DFT results

Within GGA-PBEsol, the perovskite compound BaTiO$_{3}$ ((001) epilayer with -3% biaxial strain, sp. gr. P4mm, pseudocubic a ≤ b) (remark: not checked against measurements) is found to have a mean polar displacement of Ti along a of 0.000 Å, a mean polar displacement of Ti along b of 0.000 Å and a mean polar displacement of Ti along c of 0.232 Å.
rutile TiO$_{2}$ with 1 Ti replaced by Si in a supercell of 8 formula units ((110) film coherently strained to MoO$_{2}$, space group Cm, axes of the ideal rutile cell with a ≤ b) was studied in r²SCAN+rVV10 (remark: not checked against measurements; for one orientation of the dopants; undoped rutile TiO2 comes out much too soft; includes local shifts around the defects), where its mean polar displacement of Ti along a equals 0.024 Å, its mean polar displacement of Ti along b equals 0.024 Å and its mean polar displacement of Ti along c equals 0.006 Å.